DFT results

Formula & Case & Functional & Remark & 0 K thermochemical limit for the reaction [eV] \\
\hline
gas-phase dissociative electron attachment e⁻ + MnCp(CO)(NCMe) → Mn(CO)(NCMe) + Cp⁻ & NCMe: acetonitrile & PBE0-D3(BJ)//ωB97X-D3(BJ) & not checked against measurements; a ground state's spin is unsure & 1.13 \\
gas-phase ion-pair formation e⁻ + Zn(NMe2)2 → Zn(NMe2)⁻ + NMe2⁺ (rearranged) + e⁻ & - & B2GP-PLYP-D3(BJ)//ωB97X-D3(BJ) & not checked against measurements & 7.36 \\
gas-phase dissociative ionization e⁻ + Ru(acac)2(cod) → Ru(acac)(cod)⁺ + acac + 2 e⁻ & acac: acetylacetonato, cod: 1,5-cyclooctadiene & ωB97M-V//ωB97X-D3(BJ) & not checked against measurements & 9.47 \\
the gas-phase dissociative electron attachment e⁻ + MnCp(CO)(CNMe) → MnCp(CO) + CNMe⁻ (as loosely held pieces) & CNMe: methyl isocyanide & r²SCAN-D4//ωB97X-D3(BJ) & not checked against measurements; a ground state's spin is unsure & 1.75 \\